Simulation summary

reaction Ru(cyclo[C(CH(CH3)2)CHCHC(CH2)CHCH])* → Ru* + cyclo[C(CH(CH3)2)CHCHC(CH2)CHCH]* on Ru(0001) | rev-vdW-DF2 (remark: this method missed its lab check) | activation energy from the adsorbed reactant 0.33 eV
bond scission of adsorbed HCHO that gives HCO* and H* on molybdenum (321) | optB88-vdW//rev-vdW-DF2 (remark: the same calculation in rev-vdW-DF2 missed its lab check) | activation energy from the adsorbed reactant 0.52 eV | saddle-point energy with respect to the gaseous reactant -1.94 eV
CH<sub>3</sub>C(C)NH* dissociation into CH<sub>3</sub>CNH* and C* on Rh(111) | r²SCAN+rVV10//rev-vdW-DF2 (remark: the same calculation in rev-vdW-DF2 missed its lab check; the slab's lower magnetic state isn't used) | activation energy from the adsorbed reactant 0.71 eV